First-principles data

At the HSE06 level, BiFeO4 in I41md shows a calculated smallest direct band-gap energy Eg,dir of 1.19 eV. According to HSE06, Li3Sr2YbBiSb2 in Amm2 has a calculated smallest direct band-gap energy Eg,dir of 1.16 eV, a calculated fundamental gap including spin–orbit effects of 0.82 eV and a calculated SOC-corrected minimum direct gap of 0.82 eV. At the r²SCAN+rVV10 level, K6AgBr5 in C2/m shows a calculated smallest direct band-gap energy Eg,dir of 3.11 eV. At the HSE06 level, BaMgTaN3 in Cmcm shows a calculated smallest direct band-gap energy Eg,dir of 2.84 eV, a calculated fundamental gap including spin–orbit effects of 2.62 eV and a calculated SOC-corrected minimum direct gap of 2.82 eV. At the HSE06 level, C7H14Cl2O3 in Pmn2_1 shows a calculated smallest direct band-gap energy Eg,dir of 6.80 eV and a calculated fundamental gap including spin–orbit effects of 6.43 eV. According to HSE06, KTaBr3Cl3 in R3m has a calculated smallest direct band-gap energy Eg,dir of 2.91 eV, a calculated fundamental gap including spin–orbit effects of 2.78 eV and a calculated SOC-corrected minimum direct gap of 2.78 eV. At the HSE06 level, C4H6CuN3 in I-42d shows a calculated smallest direct band-gap energy Eg,dir of 3.89 eV and a calculated fundamental gap including spin–orbit effects of 3.67 eV. At the HSE06 level, BaYAgF6 in P-31c shows a calculated smallest direct band-gap energy Eg,dir of 5.16 eV and a calculated fundamental gap including spin–orbit effects of 5.08 eV. According to r²SCAN+U+rVV10, InCrSnCl6 in P312 has a calculated smallest direct band-gap energy Eg,dir of 1.36 eV and a calculated fundamental gap including spin–orbit effects of 1.31 eV. According to HSE06, BaS6 in Pbca has a calculated smallest direct band-gap energy Eg,dir of 1.98 eV and a calculated fundamental gap including spin–orbit effects of 1.91 eV. According to HSE06, Mg2FeTaO6 in R3 has a calculated smallest direct band-gap energy Eg,dir of 4.16 eV and a calculated fundamental gap including spin–orbit effects of 3.98 eV. According to r²SCAN+rVV10, LiCuHg2Br6 in P1 has a calculated smallest direct band-gap energy Eg,dir of 1.27 eV and a calculated fundamental gap including spin–orbit effects of 1.23 eV.